DFT results

At the PBEsol level, Ti₃RhPt₂ in P4/mmm, no. 123 (remark: doubtful) shows a c-axis Drude plasma frequency of 5.936 eV. According to WC, HfPtSi in Imm2, no. 44 (remark: doubtful: it includes the strain energy of another functional's geometry) has an E_form of -1.09 eV/atom.